## transformation of CH3C(O)OOH plus SiF3(SiH2PH2) into CH3COOH plus SiF3(OSiH2PH2) under aqueous conditions, solutes in molecular (undissociated) form, 1 M in pure water, implicit solvation only
ωB97M-V/C-PCM//B3LYP-D4 results
remark: checked against only a few measurements
reaction Gibbs energy ΔrG at 25 °C: -540.2 kJ mol⁻¹

## transformation of S(O)2(OH)(OOH) plus SiH4 into H2SO4 plus SiH3(OH) under aqueous conditions, solutes in molecular (undissociated) form, 1 M in pure water, implicit solvation only
DLPNO-CCSD(T)/CBS//B3LYP-D4 plus ωB97M-V/SMD solvation results
remark: checked against only a few measurements
reaction Gibbs energy ΔrG at 25 °C: -444.8 kJ mol⁻¹

## the aqueous reaction H3PO4 + SiH2(OH)(GeH3) → H2O + P(O)(OH)2(OSiH2GeH3), undissociated molecules at 1 mol/L in pure water, no explicit solvent
DLPNO-CCSD(T)/CBS//B3LYP-D4 plus ωB97M-V/SMD solvation results
remark: checked against only a few measurements
reaction Gibbs energy ΔrG at 25 °C: 2.2 kJ mol⁻¹

## SiF2(CH3)(OSiH3) + H3PO4 → SiF2(CH3)(OP(O)(OH)2) + SiH3(OH) in water, solutes in molecular (undissociated) form, 1 M in pure water, implicit solvation only
ωB97M-V/SMD//B3LYP-D4 results
remark: checked against only a few measurements
reaction Gibbs energy ΔrG at 25 °C: 17.7 kJ mol⁻¹
electronic reaction energy: 15.2 kJ mol⁻¹